DFT results

Crystal & Space group & Case & Functional & Remark & ³¹P principal hyperfine coupling constant (smallest in magnitude) [MHz] & Intermediate-magnitude principal value of the ³¹P hyperfine tensor [MHz] & Largest-magnitude eigenvalue of A(³¹P) [MHz] \\
\hline
zinc-blende InP & F-43m & interstitial P, charge +2, spin 1/2, about C3v symmetry, nucleus: P with 3 P at 2.34 Å and 3 In at 2.91 Å, part of the defect and with the most spin & hybrid DFT (HSE06) & this charge is never the stable one; the isotropic part lacks core polarization & 311 & 311 & 860 \\
3C-gallium monophosphide & - & Ga self-interstitial (Ga$_{\mathrm{i}}$), charge +2, spin 1/2, about Td symmetry, nucleus: P with 4 Ga at 2.35 to 2.36 Å, 9.74 Å from the atom with the most spin, mean of 12 alike & hybrid DFT (HSE06) & the isotropic part lacks core polarization & 4.50 & 4.66 & 7.07 \\